Simulation summary

r2SCAN predicts that cubic Ru2BaSrO6 [#225] (pressurized to 8 GPa) has a spin polarisation near the Fermi level of -57.24 % and a largest spin moment on one atom of 1.418 μB.
PBE gives trigonal Zn2Co6Mn3Sb [#164] (remark: doubtful: the average over energy may be far from the value at the Fermi level itself, and can even change the other way) a spin polarisation near the Fermi level of 40.41 %.
MS2 predicts that cubic perovskite RuSrO3 has a spin polarisation near the Fermi level of -65.74 % and a largest spin moment on one atom of 1.337 μB. Experimentally, RuSrO3 (perovskite, Pnma) has an ordered moment of 1.4 μB (for Ru, neutron diffraction).
PBEsol predicts that trigonal Co2CdO3 [#156] (pressurized to 16 GPa) (remark: doubtful) has a spin polarisation near the Fermi level of -47.43 %.
PBEsol predicts that tetragonal GaTiLa2O6 [#123] (pressurized to 5 GPa) (remark: doubtful) has a spin polarisation near the Fermi level of 52.42 %.
PBE gives rhombohedral Co3MnLi4O8 [#166] (biaxial ε∥ = -3%, (0001) plane) (remark: doubtful: the average over energy may be far from the value at the Fermi level itself, and can even change the other way) a spin polarisation near the Fermi level of -74.34 %.
r2SCAN gives rhombohedral MoCr4N5 [#166] a spin polarisation near the Fermi level of 16.38 % and a largest spin moment on one atom of 2.852 μB.
LDA gives W3VS8 [P-6m2] (-1.5% biaxial strain in the (0001) plane) (remark: doubtful: the run may have ended in a false, metastable or unconverged electronic or spin state) a spin polarisation near the Fermi level of -1.95 % and a largest spin moment on one atom of 0.101 μB.